Computed values

Task: estimate the mBEEF result for monoclinic Al2Cu9Sc [C2/m, monoclinic].
Answer: density of electronic states g(E) within roughly 0.4 eV on either side of the Fermi level 0.445 states/eV per atom

Q: What does MS-PBEl give for scandium replacing tantalum in tetragonal Mo2TaTi [P4/mmm, tetragonal] (substitution level 1/8)?
A: The density of electronic states g(E) within roughly 0.4 eV on either side of the Fermi level is 1.259 states/eV per atom.

Q: What does hybrid DFT (HSE06) give for monoclinic RhIrMo4Nb2 [Pm, monoclinic] (remark: doubtful: it includes the strain energy of another functional's geometry)?
A: The ΔE_mix vs. Ama2 NbMo2Ir and Ama2 NbMo2Rh is -2.165 meV atom⁻¹.

Q: What does r²SCAN+D3(BJ) give for La substituting for Ta (site 2 of 2) in 1T'-TaTe2 [C2/m] (5.56% La) (remark: doubtful: the cells may differ in a second way, such as a distortion that only some of them made, so their differences needn't come from the stated change)?
A: The unit-cell edge length a is 15.01 Å, the lattice parameter b is 3.695 Å, the c is 9.421 Å and the ΔV/V (per-atom volumes) is 2.520 %.

Task: estimate the DFT (PBEsol) result for the (11-20) surface of CoNiCu3 [R3m] (6.2 Å film).
Answer: E_surf 2.3 J m⁻²

Q: What does DD-RSH-CAM give for rhombohedral Au3Rb2CsSbAs [R3m, rhombohedral]?
A: The computed VBM–CBM gap is 2.0 eV.

Task: estimate the DFT (PBEsol) result for a neutral iridium-on-tungsten antisite defect in orthorhombic Ir2WNb [Pmmm, orthorhombic] (vs. pure elements, 32 atoms/cell).
Answer: energy of formation -0.1 eV

Task: estimate the r²SCAN+rVV10 result for rhombohedral V2CS2 [R-3m, rhombohedral].
Answer: density of electronic states g(E) within roughly 0.4 eV on either side of the Fermi level 0.357 states/eV per atom

Task: estimate the hybrid DFT (HSE06) result for a monoclinic CrSrBaO4(100) slab [P21/m, monoclinic] (11.1 Å thick layer).
Answer: ionisation energy 4.6 eV

Q: What does HSE12s give for a monoclinic Ga2SSe2(010) slab [Cm, monoclinic] (5.6 Å thick layer)?
A: The computed min. direct gap is 2.766 eV.

Q: What does DFT (r2SCAN) give for a fluorite-type Sn2Pt(311) slab [Fm-3m, cubic] (3.9 Å thick layer)?
A: The E_surf is 0.9 J m⁻².

Q: What does DFT (r2SCAN) give for the (11-20) surface of Zr2VC [P63/mmc] (4.8 Å film) (remark: doubtful)?
A: The mean NN distance is 2.213 Å, the slab thickness d between the centres of the outermost atoms is 3.216 Å and the shortest interatomic contact is 2.066 Å.

Q: What does PBEsol+DMFT give for the (110) surface of HfFeRhAl [F-43m] (8.6 Å film)?
A: The largest long-lived d-shell local moment in the paramagnetic state is 1.014 Bohr magnetons, the maximum instantaneous local moment of a d shell is 1.967 Bohr magnetons and the ratio of the quasiparticle effective mass to the band mass is 1.709.

Q: What does MACE-MPA-0 (machine-learned potential) give for trigonal Zr6ON [P312, trigonal]?
A: The formation energy per atom is -1.2 eV per atom.

Q: What does MACE-MPA-0 (machine-learned potential) give for Ce2CuO4 [I4/mmm]?
A: The average volume per atom is 13 Å^3/atom.

Task: estimate the HISS result for a tetragonal SnCd3Se4(100) slab [I-42m, tetragonal] (9.4 Å thick layer).
Answer: ionisation energy 5.9 eV

Task: estimate the DFT (r2SCAN) result for the (110) surface of YNbIr2Sb2 [Pmn21] (8.0 Å film).
Answer: ionisation energy 3.8 eV

Q: What does DFT (r2SCAN) give for antimony replacing germanium (5-fold site) in tetragonal NiLaGe3 [I4mm, tetragonal] (substitution level 1/15)?
A: The substitutional energy is 0.6 eV.

Q: What does DFT (r2SCAN) give for strontium replacing barium in Ruddlesden-Popper ZrBa2O4 (substitution level 1/10)?
A: The substitutional energy is 0.1 eV.

Q: What does MS0 give for a neutral As-on-P antisite (site 2 of 4) in In5GaP4As2 [P3m1] (36-atom cell, from the pure elements) (remark: doubtful: it includes the strain energy of another functional's geometry)?
A: The energy of formation is 0.0 eV.

Task: estimate the HISS result for a monoclinic Cu3Co(010) slab [C2/m, monoclinic] (3.7 Å thick layer).
Answer: WF 4.3 eV

Q: What does PET-OMAD-S (machine-learned potential) give for hexagonal AuCaAs [P63mc, hexagonal]?
A: The modulus of rigidity (Hill average) is 31.84 GPa, the VRH Young's modulus is 81.76 GPa, the c11 is 150.8 GPa, the c12 is 76.93 GPa, the c13 is 28.78 GPa and the c33 is 67.06 GPa.

Task: estimate the HSEsol result for monoclinic Pb5SSe2Te2 [C2/m, monoclinic] (remark: doubtful).
Answer: me* 0.16 m0

Q: What does hybrid DFT (HSE06) give for a tetragonal HfAsP(100) slab [P4/nmm, tetragonal] (14.3 Å thick layer)?
A: The density of electronic states g(E) within roughly 0.2 eV on either side of the Fermi level is 0.223 states/eV per atom.

Q: What does hybrid DFT (HSE06) give for an ultrathin sheet of tetragonal CoMnTe2 [P-4m2, tetragonal] (layer number N = 1) (remark: doubtful)?
A: The WF is 5.0 eV.

Task: estimate the DFT (PBEsol) result for a neutral sulfur monovacancy (site 1 of 2) in monoclinic PtLa4SeS2 [P2/m, monoclinic] (vs. pure elements, 32 atoms/cell).
Answer: energy of formation 5.0 eV

Task: estimate the DFT-LDA result for a neutral In-on-Cu antisite (site 1 of 2) in Cu6InGa [P-6m2] (24-atom cell).
Answer: density of electronic states g(E) within roughly 0.4 eV on either side of the Fermi level 0.294 states/eV per atom

Q: What does DFT (r2SCAN) give for a neutral phosphorus monovacancy (site 4 of 4) in monoclinic GaIn2BP4 [Pm, monoclinic] (32-atom host supercell)?
A: The mean radial shift ⟨Δr⟩ of the defect's first neighbours (negative if inward) is 0.287 Å and the maximum host-atom displacement is 0.698 Å.

Task: estimate the DFT (PBEsol) result for germanium replacing indium in orthorhombic Ga2In2PAs3 [Cmm2, orthorhombic] (substitution level 1/8).
Answer: computed electronic gap between occupied and empty levels 0.000 eV

Q: What does r²SCAN+D3(BJ)-ATM give for Ti substituting for Mg in post-perovskite MgGeO3 [Cmcm] (1 in 6)?
A: The substitutional energy is 1.7 eV.

Task: estimate the DFT (PBEsol) result for a (110) thin film of W3GeSi5 (≈9-Å-thick layer).
Answer: WF 4.5 eV

Q: What does DFT-LDA give for a neutral zirconium-on-tellurium antisite defect (site 2 of 2) in monoclinic Zr2Te [C2/m, monoclinic] (36-atom simulation cell, Zr-rich chemical potentials) (remark: doubtful: it includes the strain energy of another functional's geometry)?
A: The energy of formation is 2.1 eV.